First-principles data

HSE06 on r2SCAN geometries run on non-crystalline InGaZnO₄ formed by cooling at 3 kelvin per picosecond, Ga atom (bonded to 4 O; 3.78 Å from the defect) at an O vacancy holding two H (charge 0; as two H on metals; the missing O was bonded to 2 In and 1 Ga; nearest metals Ga at 1.9 Å, In at 2.0 Å, In at 2.5 Å, Zn at 3.1 Å and Ga at 3.4 Å) (remark: such values missed their lab check; a learned potential made the glass) finished: ⁷¹Ga C_Q = -13.2 MHz